Simulation summary

Task: estimate the harmonic transition-state theory on optB88-vdW//rev-vdW-DF2 result for the step Zn(acac)_ad → Zn_ad + acac_ad on the Ru(0001) slab (acac: acetylacetonate) (remark: the same calculation in rev-vdW-DF2 missed its lab check on barriers; the saddle has no imaginary mode on a rigid slab).
Answer: log10(kf/s⁻¹) at 200 °C 12.0, log10(kf/s⁻¹) at 300 °C 12.1, log10(kf/s⁻¹) at 400 °C 12.2 and log10 kb (s⁻¹ per site, unit coverages) at 300 °C 9.5

Q: What does harmonic transition-state theory on optB88-vdW//rev-vdW-DF2 give for the reaction HCOO* → HCO* + O* on Mo(321) (remark: the same calculation in rev-vdW-DF2 missed its lab check on barriers)?
A: The log10(kf/s⁻¹) at 200 °C is 8.7, the log10(kf/s⁻¹) at 300 °C is 9.3, the log10(kf/s⁻¹) at 400 °C is 9.8 and the log10 kb (s⁻¹ per site, unit coverages) at 300 °C is -0.9.